First-principles data

DFT-HSE06 predicts that a vanadium-on-Hf substitution in hafnon (HfSiO4) (charge -2, spin 3/2, about C2v symmetry, nucleus: V with 6 O at 2.12 to 2.22 Å, part of the defect and with the most spin) (remark: not checked against measurements) has a CQ(⁵¹V) of 2.67 MHz and an EFG asymmetry parameter η of 0.26.
DFT-HSE06 predicts that a vanadium-on-Si substitution in zinc-blende SiC (3C polytype, charge 0, spin 1/2, about D2d symmetry, nucleus: V with 4 C at 1.96 Å, part of the defect and with the most spin) (remark: not checked against measurements) has a CQ(⁵¹V) of -7.43 MHz and an EFG asymmetry parameter η of 0.00.